Computed values

We ran DFT (r2SCAN) on an In atom (bonded to 6 O at 2.14 to 2.31 Å) in amorphous In-Ga-Zn oxide (In:Ga:Zn = 3:1:2) (defect-free, quenched sample 1) (remark: such values missed their lab check, which had only other elements; a learned potential made the glass) and found that its quadrupole coupling C_Q of ¹¹⁵In is 141 MHz and its field-gradient asymmetry η is 0.37.
We ran DFT (r2SCAN) on an In atom (bonded to 5 O; 3.65 Å from the defect) at interstitial H (charge +1; as a hydroxyl; nearest metals In at 2.6 Å, In at 2.6 Å, Ga at 2.7 Å, In at 3.1 Å and Zn at 3.2 Å) in amorphous In-Ga-Zn-O (In:Ga:Zn = 10:1:1) (remark: such values missed their lab check, which had only other elements; a learned potential made the glass) and found that its quadrupole coupling C_Q of ¹¹⁵In is -130 MHz and its field-gradient asymmetry η is 0.82.
We ran LAK on r2SCAN geometries on an In atom (neighbours O at 2.11, 2.15, 2.25 and 2.31 Å; H at 1.80 Å; nearest metal Zn at 3.06 Å; 1.8 Å from the defect) at an O vacancy holding one H (charge -1; as H on metal; the missing O was bonded to 2 In and 1 Zn; nearest metals In at 1.9 Å, Zn at 2.1 Å, In at 2.2 Å, In at 3.2 Å and Zn at 3.6 Å) in indium zinc oxide (amorphous, 1 In per 1 Zn) (remark: such values missed their lab check, which had only other elements; a learned potential made the glass; the structure isn't a minimum in HSE06; it may ionize in a larger cell; metals trap two of the electrons, and in HSE06 such forms are almost never as stable as charge +1) and found that its quadrupole coupling C_Q of ¹¹⁵In is 242 MHz and its field-gradient asymmetry η is 0.87.
When an In atom (bonded to 6 O; 3.84 Å from the defect) at an O vacancy holding two H (charge +2; as one H on metal and a hydroxyl; the missing O was bonded to 2 In, 1 Ga and 1 Zn; nearest metals Ga at 1.7 Å, Zn at 2.2 Å, In at 2.3 Å, In at 2.3 Å and In at 3.7 Å) in a-InGaZnO4 (cooling rate 270 K/ps) is calculated with HSE06 on r2SCAN geometries (remark: such values missed their lab check, which had only other elements; a learned potential made the glass; the sign means little, as η is near 1), the quadrupole coupling C_Q of ¹¹⁵In is -166 MHz.
We ran DFT (r2SCAN) on an In atom (bonded to 6 O at 2.08 to 2.33 Å) in amorphous In2O3 (defect-free, quenched sample 3) (remark: such values missed their lab check, which had only other elements; a learned potential made the glass; the sign means little, as η is near 1) and found that its quadrupole coupling C_Q of ¹¹⁵In is -242 MHz and its field-gradient asymmetry η is 0.90.
When an In atom (bonded to 5 O and 1 H; to 6 O without the defect; 1.93 Å from the defect) at interstitial H (charge -1; as H on metal; nearest metals Zn at 1.6 Å, In at 1.9 Å, In at 3.0 Å, Zn at 3.3 Å and Zn at 3.3 Å) in amorphous In-Ga-Zn-O (In:Ga:Zn = 2:2:1) is calculated with LAK on r2SCAN geometries (remark: such values missed their lab check, which had only other elements; a learned potential made the glass; usually not the lowest form at this charge; includes a lasting rearrangement of the glass), the quadrupole coupling C_Q of ¹¹⁵In is -134 MHz.
We ran HSE06 on r2SCAN geometries on an In atom (bonded to 5 O at 2.02 to 2.27 Å) in amorphous In-Ga-Zn-O (In:Ga:Zn = 2:1:1) (defect-free, melt-quenched sample 4) (remark: such values missed their lab check, which had only other elements; a learned potential made the glass) and found that its quadrupole coupling C_Q of ¹¹⁵In is -208 MHz.
When an In atom (bonded to 5 O; to 6 O without the defect; 3.65 Å from the defect) at an O vacancy holding one H (charge +1; as H on metal; the missing O was bonded to 2 In and 1 Ga; nearest metals In at 2.0 Å, In at 2.1 Å, Ga at 2.8 Å, In at 3.1 Å and Ga at 3.2 Å) in indium gallium oxide (amorphous, 2 In per 1 Ga) is calculated with LAK on r2SCAN geometries (remark: such values missed their lab check, which had only other elements; a learned potential made the glass; includes a lasting rearrangement of the glass), the quadrupole coupling C_Q of ¹¹⁵In is 254 MHz.
When an In atom (bonded to 5 O; 3.48 Å from the defect) at an O vacancy (charge 0; the missing O was bonded to 2 In and 2 Ga; nearest metals In at 2.1 Å, In at 2.1 Å, Ga at 2.1 Å, Ga at 2.4 Å and In at 3.5 Å) in amorphous In-Ga-Zn oxide (In:Ga:Zn = 3:2:1) is calculated with LAK on r2SCAN geometries (remark: such values missed their lab check, which had only other elements; a learned potential made the glass), the quadrupole coupling C_Q of ¹¹⁵In is -95 MHz.
We ran LAK on r2SCAN geometries on an In atom (with a share of the trapped electrons; neighbours O at 2.10, 2.24, 2.32, 2.39 and 2.43 Å; nearest metal In at 2.83 Å; 2.41 Å from the defect) at interstitial H (charge -1; as a hydroxyl; nearest metals Ga at 2.3 Å, In at 2.4 Å, In at 2.6 Å, Zn at 2.7 Å and In at 2.9 Å) in amorphous In-Ga-Zn-O (In:Ga:Zn = 2:1:2) (remark: such values missed their lab check, which had only other elements; a learned potential made the glass; metals trap two of the electrons, and in HSE06 such forms are almost never as stable as charge +1) and found that its quadrupole coupling C_Q of ¹¹⁵In is -306 MHz and its field-gradient asymmetry η is 0.29.
We ran r2SCAN with semicore states on an In atom (bonded to 5 O at 2.08 to 2.28 Å) (the higher in coupling of 2 such) in indium zinc oxide (amorphous, 5 In per 1 Zn) (defect-free, melt-quenched sample 1) (remark: such values missed their lab check, which had only other elements; a learned potential made the glass) and found that its quadrupole coupling C_Q of ¹¹⁵In is 255 MHz.
When an In atom (bonded to 5 O and 1 H; to 6 O without the defect; 1.96 Å from the defect) at an O vacancy holding one H (charge +1; as H on metal; the missing O was bonded to 3 In and 1 Ga; nearest metals Ga at 1.9 Å, In at 2.2 Å, In at 2.5 Å, In at 2.8 Å and In at 3.2 Å) in indium gallium oxide (amorphous, 1 In per 1 Ga) is calculated with LAK on r2SCAN geometries (remark: such values missed their lab check, which had only other elements; a learned potential made the glass), the quadrupole coupling C_Q of ¹¹⁵In is -285 MHz.
We ran LAK on r2SCAN geometries on an In atom (bonded to 5 O; to 6 O without the defect; 2.82 Å from the defect) at an O vacancy (charge +2; the missing O was bonded to 2 In and 2 Zn; nearest metals Zn at 2.3 Å, In at 2.6 Å, Zn at 2.8 Å, In at 2.8 Å and Ga at 3.1 Å) in amorphous In-Ga-Zn-O (In:Ga:Zn = 5:1:3) (remark: such values missed their lab check, which had only other elements; a learned potential made the glass; includes a lasting rearrangement of the glass; the sign means little, as η is near 1) and found that its quadrupole coupling C_Q of ¹¹⁵In is 168 MHz.
We ran DFT (r2SCAN) on an In atom (bonded to 5 O; 3.24 Å from the defect) at an O vacancy holding two H (charge 0; as two H on metals; the missing O was bonded to 2 In, 1 Ga and 1 Zn; nearest metals Ga at 2.0 Å, In at 2.4 Å, Zn at 2.4 Å, In at 2.5 Å and In at 3.2 Å) in amorphous In-Ga-Zn-O (In:Ga:Zn = 4:1:1) (remark: such values missed their lab check, which had only other elements; a learned potential made the glass) and found that its quadrupole coupling C_Q of ¹¹⁵In is 304 MHz and its field-gradient asymmetry η is 0.84.
When an In atom (bonded to 6 O at 2.03 to 2.39 Å) in amorphous In-Ga-Zn-O (In:Ga:Zn = 2:1:3) (defect-free, melt-quenched sample 2) is calculated with HSE06 on r2SCAN geometries (remark: such values missed their lab check, which had only other elements; a learned potential made the glass; the sign means little, as η is near 1), the quadrupole coupling C_Q of ¹¹⁵In is 219 MHz.
We ran DFT (r2SCAN) on an In atom (bonded to 6 O; 3.46 Å from the defect) at an O vacancy (charge 0; the missing O was bonded to 1 Ga and 3 Zn; nearest metals Zn at 1.5 Å, Zn at 1.6 Å, Zn at 1.6 Å, Ga at 2.7 Å and In at 3.5 Å) in amorphous In-Ga-Zn oxide (In:Ga:Zn = 1:2:1) (remark: such values missed their lab check, which had only other elements; a learned potential made the glass; the sign means little, as η is near 1) and found that its quadrupole coupling C_Q of ¹¹⁵In is -98 MHz and its field-gradient asymmetry η is 0.97.
When an In atom (bonded to 6 O at 2.07 to 2.38 Å) in indium zinc oxide (amorphous, 2 In per 1 Zn) (defect-free, melt-quenched sample 2) is calculated with HSE06 on r2SCAN geometries (remark: such values missed their lab check, which had only other elements; a learned potential made the glass), the quadrupole coupling C_Q of ¹¹⁵In is 149 MHz.
We ran LAK on r2SCAN geometries on an In atom (bonded to 6 O; 3.49 Å from the defect) at interstitial H (charge -1; as a hydroxyl; nearest metals Zn at 2.5 Å, Zn at 2.5 Å, Zn at 2.6 Å, Zn at 2.6 Å and In at 2.7 Å) in indium zinc oxide (amorphous, 1 In per 2 Zn) (remark: such values missed their lab check, which had only other elements; a learned potential made the glass; it may ionize in a larger cell; metals trap two of the electrons, and in HSE06 such forms are almost never as stable as charge +1) and found that its quadrupole coupling C_Q of ¹¹⁵In is 283 MHz.
We ran LAK on r2SCAN geometries on an In atom (bonded to 5 O; 3.79 Å from the defect) at interstitial H (charge +1; as a hydroxyl; nearest metals Ga at 2.5 Å, In at 2.7 Å, Ga at 2.9 Å, Ga at 3.2 Å and In at 3.2 Å) in indium gallium oxide (amorphous, 3 In per 1 Ga) (remark: such values missed their lab check, which had only other elements; a learned potential made the glass) and found that its quadrupole coupling C_Q of ¹¹⁵In is -163 MHz.
When an In atom (bonded to 5 O at 2.05 to 2.31 Å) (the higher in coupling of 2 such) in amorphous In-Ga-Zn oxide (In:Ga:Zn = 3:1:1) (defect-free, quenched sample 2) is calculated with r2SCAN with semicore states (remark: such values missed their lab check, which had only other elements; a learned potential made the glass), the quadrupole coupling C_Q of ¹¹⁵In is -174 MHz.
We ran DFT (r2SCAN) on an In atom (bonded to 5 O at 2.05 to 2.32 Å) in indium gallium oxide (amorphous, 1 In per 5 Ga) (defect-free, melt-quenched sample 1) (remark: such values missed their lab check, which had only other elements; a learned potential made the glass) and found that its quadrupole coupling C_Q of ¹¹⁵In is -292 MHz and its field-gradient asymmetry η is 0.58.